Calculated properties

| formula | space group | system | functional | result | observed |
|---|---|---|---|---|---|
| La$_{4}$AgCoO$_{8}$ | Cmmm | - | PBE+U | max. atomic spin moment m$_{s}$ 2.150 Bohr magnetons | - |
| CuAl$_{5}$ | P$\bar{3}$m1 | uniaxially strained by -1.5% along [0001] | optB86b-vdW | cell volume per atom 15.5 A^3/atom | - |
| copper(I) bromide | Pa$\bar{3}$ | pressure: 6 GPa | DFT-HSE06 | calculated smallest valence-to-conduction band gap at the same k-point 1.902 eV | CuBr (zincblende, F-43m) at ambient pressure: band gap 2.98 eV |
| Mg$_{2}$CdZnS$_{4}$ | Cm | - | DFT-PBEsol | calculated bandgap energy 2.10 eV | - |